DFT results

* rutile SnO2 (space group #136), Pd interstitial defect (Pd_i): DD-RSH-CAM (remark: a lower state may be missing; less sure for a partly filled d or f shell; the host's gap may be too wide; this method missed its lab check) (3+/4+) level relative to the valence band maximum 1.36 eV, (3+/4+) level's depth below the conduction band minimum 2.78 eV, (2+/3+) level relative to the valence band maximum 2.11 eV, (2+/3+) level's depth below the conduction band minimum 2.03 eV, (+/2+) level relative to the valence band maximum 3.16 eV, (+/2+) level's depth below the conduction band minimum 0.98 eV
* zinc-blende GaP (space group #216), Mo interstitial defect (Mo_i): r2SCAN with HSE06 band edges (remark: a lower state may be missing; less sure for a partly filled d or f shell) (+/2+) level relative to the valence band maximum 0.45 eV, (+/2+) level's depth below the conduction band minimum 1.81 eV, (0/+) level relative to the valence band maximum 0.96 eV, donor ionization energy (0/+) 1.30 eV
* ScAl7N8 (space group Cm), interstitial As, an ordered alloy: DD-RSH-CAM (remark: a lower state may be missing; an unsure finite-size correction; this method missed its lab check) (3+/5+) level relative to the valence band maximum 1.98 eV, (3+/5+) level's depth below the conduction band minimum 4.04 eV
* α-GaN, In–vacancy defect pair (InGa–VN), net spin 0 μB at charge +3 and 1 μB at charge +2: HSE06 hybrid DFT (2+/3+) level relative to the valence band maximum 0.06 eV, (2+/3+) level's depth below the conduction band minimum 3.15 eV
* 4H-SiC (space group #186), C self-interstitial (C_i), in its lowest form at each charge: DD-r2SCAN (remark: not checked against measurements) (+/2+) level relative to the valence band maximum 1.03 eV, pressure dependence of the (+2/+1) level above EV, d(ET − EV)/dP 5 meV/GPa, pressure derivative of the (+2/+1) level depth below the conduction-band minimum -2 meV/GPa
* monoclinic Ga2O3, F interstitial defect (F_i): G₀W₀@r2SCAN + r2SCAN relaxation energies (remark: a lower state may be missing; the guest may have taken a host atom's site; a charge may not be stable; an unsure finite-size correction; the carriers may be the host's own; the host's gap may be too narrow; the carriers probably lie mostly on the host's atoms; a doubtful quasiparticle; not converged with the cell's size; not checked against measurements) (2+/3+) level relative to the valence band maximum 0.89 eV
* monoclinic HfO2 (space group P21/c), vacancy of Hf, net spin 0 μB at charge -2 and 1 μB at charge -3, in a metastable form at charge -2: r2SCAN meta-GGA (remark: one charge is never the lowest (negative U); this method missed its lab check) (3-/2-) level relative to the valence band maximum 0.70 eV, (3-/2-) level's depth below the conduction band minimum 3.88 eV
* CuAu-ordered GaAlAs2 (space group P-4m2), Si on As's site, an ordered alloy: r2SCAN with HSE06 band edges (remark: may be too deep; only probably shallow; this method missed its lab check) acceptor ionization energy (-/0) 0.10 eV, (-/0) level's depth below the conduction band minimum 1.74 eV
* single Ru interstitial in amorphous SiO2 containing one OH group for every six Si atoms, mean over cells' lowest sites: PBEsol on r2SCAN geometries (remark: not checked against measurements; the glass is a bond-switching model; this method may prefer other sites) (+/2+) level relative to the valence band maximum 1.16 eV, (0/+) level relative to the valence band maximum 2.69 eV, acceptor ionization energy (-/0) 3.90 eV
* GeSi3 (space group #115), Mg atom occupying a Ge lattice site (MgGe), an ordered alloy: DD-RSH-CAM (remark: a charge may not be stable; this method missed its lab check) (2-/-) level relative to the valence band maximum 0.68 eV, (2-/-) level's depth below the conduction band minimum 0.22 eV
* hexagonal La2O3 (space group P-3m1), interstitial Pd: G₀W₀@r2SCAN + r2SCAN relaxation energies (remark: a lower state may be missing; less sure for a partly filled d or f shell; r2SCAN misplaces the host's 4f levels; an unsure finite-size correction; a charge may not be stable; the host's gap may be too narrow; not converged with the cell's size; not checked against measurements) (3+/4+) level relative to the valence band maximum 1.07 eV
* V_Ge in free-standing phosphorene-like (puckered) monolayer GeSe: HSE06 hybrid DFT (remark: one charge is never the lowest in HSE06 (negative U); an unsure charge correction; such values missed their lab check) (2-/-) level relative to the valence band maximum 1.12 eV, (2-/-) level's depth below the conduction band minimum 0.78 eV, ε(-1/-2) vs. vacuum -3.99 eV
* substitutional defect (OH)_Te in an unsupported 2H-MoTe2 monolayer: r2SCAN+rVV10 + spin-orbit coupling (remark: such values missed their lab check) (2-/-) level relative to the valence band maximum 1.67 eV, (2-/-) level's depth below the conduction band minimum -0.64 eV, ε(-1/-2) vs. vacuum -3.27 eV
* 1T-ZrS2 (monolayer, free-standing), defect: Cl adatom: HSE06 hybrid DFT (remark: one charge is never the lowest in HSE06 (negative U); such values missed their lab check) (0/+) level relative to the valence band maximum 1.39 eV, donor ionization energy (0/+) 0.66 eV, ε(+1/0) vs. vacuum -5.72 eV, acceptor ionization energy (-/0) 0.51 eV, (-/0) level's depth below the conduction band minimum 1.54 eV, ε(0/-1) vs. vacuum -6.60 eV
* GaAl7N8 (space group #8), Ti interstitial defect (Ti_i), an ordered alloy: DD-RSH-CAM (remark: a lower state may be missing; less sure for a partly filled d or f shell; this method missed its lab check) (0/+) level relative to the valence band maximum 4.80 eV, donor ionization energy (0/+) 1.19 eV, (2-/0) level relative to the valence band maximum 5.58 eV, (2-/0) level's depth below the conduction band minimum 0.41 eV
* β-Si3N4, Ag interstitial defect (Ag_i), in its lowest form at each charge: HSE06 hybrid DFT (remark: not checked against measurements) (0/+) level relative to the valence band maximum 4.49 eV, pressure dependence of the (+1/0) level above EV, d(ET − EV)/dP 5 meV/GPa, pressure derivative of the (+1/0) level depth below the conduction-band minimum 8 meV/GPa
* tausonite (SrTiO3), W interstitial defect (W_i): G₀W₀@r2SCAN + r2SCAN relaxation energies (remark: a lower state may be missing; spin-orbit coupling matters here, and is left out; less sure for a partly filled d or f shell; an unsure finite-size correction; the host's gap is unsure; not converged with the cell's size; not checked against measurements) (5+/6+) level relative to the valence band maximum 2.02 eV
* substitutional As on the Se site in freestanding 1T-PtSe2 monolayer: dielectric-dependent range-separated hybrid r2SCAN (remark: such values missed their lab check) (0/+) level relative to the valence band maximum 0.32 eV, donor ionization energy (0/+) 2.15 eV, ε(+1/0) vs. vacuum -6.12 eV, acceptor ionization energy (-/0) 1.28 eV, (-/0) level's depth below the conduction band minimum 1.20 eV, ε(0/-1) vs. vacuum -5.17 eV
* an adatom of H on free-standing monolayer GaS: HSE06 hybrid DFT (remark: the same atoms are lower as another defect; such values missed their lab check) (-/+) level relative to the valence band maximum 2.10 eV, (-/+) level's depth below the conduction band minimum 1.14 eV, ε(+1/-1) vs. vacuum -4.68 eV
* MgO (space group Fm-3m), Sc on Mg's site, in its lowest form at each charge: HSE06 hybrid DFT (remark: not checked against measurements) (0/+) level relative to the valence band maximum 6.27 eV, pressure dependence of the (+1/0) level above EV, d(ET − EV)/dP 12 meV/GPa, pressure derivative of the (+1/0) level depth below the conduction-band minimum 53 meV/GPa
* an extra Ga atom in amorphous Si2N2O, mean over cells' lowest sites: r2SCAN+rVV10 on r2SCAN geometries (remark: not checked against measurements; a learned potential made the glass; the guest binds to a flaw of the glass in some cells; inside a band) (+/3+) level relative to the valence band maximum -0.06 eV
* Si2N2O (space group #36), Co atom occupying a Si lattice site (CoSi), in its lowest form at each charge: DD-r2SCAN (remark: not checked against measurements) (2-/-) level relative to the valence band maximum 4.30 eV, pressure dependence of the (-1/-2) level above EV, d(ET − EV)/dP 30 meV/GPa, pressure derivative of the (-1/-2) level depth below the conduction-band minimum 33 meV/GPa
* diamond-cubic Ge (space group #227), vanadium interstitial defect, net spin 3 μB at charge +2 and 4 μB at charge +1: HSE06 hybrid DFT (+/2+) level relative to the valence band maximum 0.31 eV, (+/2+) level's depth below the conduction band minimum 0.48 eV
* an extra La atom in organosilicate glass (SiCOH) with one methyl group to each Si, mean over cells' lowest sites: HSE06 on r2SCAN geometries (remark: not checked against measurements; the glass is a bond-switching model) (+/2+) level relative to the valence band maximum 2.14 eV, (0/+) level relative to the valence band maximum 5.26 eV
* substitutional nitrogen impurity (N_O) in an amorphous oxide of In and Ga in the atomic ratio 2:1, mean over 3 sites with 4 In around the replaced O: HSE06 hybrid DFT (remark: a learned potential made the glass; not checked against measurements, and a related check on crystals missed) (-/+) level relative to the valence band maximum 1.83 eV
* tetragonal ZrO2, Ga atom occupying a Zr lattice site (GaZr): r2SCAN with HSE06 band edges (remark: a charge may not be stable; the host's gap may be too narrow; the carriers probably lie mostly on the host's atoms; this method missed its lab check) (3-/-) level relative to the valence band maximum 5.43 eV, (3-/-) level's depth below the conduction band minimum 0.27 eV
* Au on Mo's site in free-standing monolayer 2H-MoS2: rev-vdW-DF2 (remark: such values missed their lab check) acceptor ionization energy (-/0) 1.29 eV, (-/0) level's depth below the conduction band minimum 0.44 eV, ε(0/-1) vs. vacuum -4.87 eV, (2-/-) level relative to the valence band maximum 2.21 eV, (2-/-) level's depth below the conduction band minimum -0.48 eV, ε(-1/-2) vs. vacuum -3.95 eV
* an extra Cu atom in hydrogenated amorphous silicon carbonitride (SiCN:H) with 39% H, mean over cells' lowest sites: r2SCAN+rVV10 on r2SCAN geometries (remark: not checked against measurements; the glass is a bond-switching model; an electronic state is unsure; inside a band) (+/2+) level relative to the valence band maximum -0.54 eV
* double S vacancy on adjacent sites of the same plane in free-standing monolayer 1T-SnS2: r2SCAN+rVV10 (remark: such values missed their lab check) (+/2+) level relative to the valence band maximum 0.83 eV, (+/2+) level's depth below the conduction band minimum 1.12 eV, ε(+2/+1) vs. vacuum -6.28 eV, (2-/-) level relative to the valence band maximum 2.54 eV, (2-/-) level's depth below the conduction band minimum -0.59 eV, ε(-1/-2) vs. vacuum -4.57 eV
* Aurivillius-phase SrBi2Ta2O9 (space group Cmc21), In on Sr's site: DD-RSH-CAM (remark: this method missed its lab check) (-/+) level relative to the valence band maximum 3.65 eV, (-/+) level's depth below the conduction band minimum 0.83 eV
* C (space group #227), Pb at a substitutional site (PbC): r2SCAN with HSE06 band edges (remark: spin-orbit coupling matters here, and is left out; not converged with the cell's size; the host's gap may be too narrow) (0/+) level relative to the valence band maximum 0.56 eV, donor ionization energy (0/+) 4.74 eV
* added In atom in a-SiBCN (8% H), mean over cells' lowest sites: r2SCAN+rVV10 on r2SCAN geometries (remark: not checked against measurements; the glass is a bond-switching model; the guest binds to a flaw of the glass in some cells; a charge between them is left out, as it didn't stay on the guest) (+/3+) level relative to the valence band maximum 0.25 eV